First-principles data

According to r2SCAN+U, trigonal RbFe(SO4)2 (P-3) has a B/G ratio of 1.16, a compressional wave velocity of 4.31 km/s, a v_t of 2.73 km/s, a Debye velocity of 3.01 km/s, a Θ_D of 369 K and a minimum phonon thermal conductivity of 0.93 W/(m K).
At the r²SCAN level, monoclinic Sc4Mg3Co2 (P2/m) shows a bulk modulus B of 55 GPa.
At the r²SCAN level, cubic LuCu6O8 (Fm-3m) shows a reflectance at 450 nm of 21 %, a reflectance at 550 nm of 19 %, a reflectance at 633 nm of 24 % and a reflectance at 650 nm of 24 %.
At the r²SCAN level, trigonal HfZr2C3 (P-3m1) shows an avg. Bader charge (Hf) of 2.06 e, an avg. Bader charge (Zr) of 2.00 e and an avg. Bader charge (C) of -2.02 e.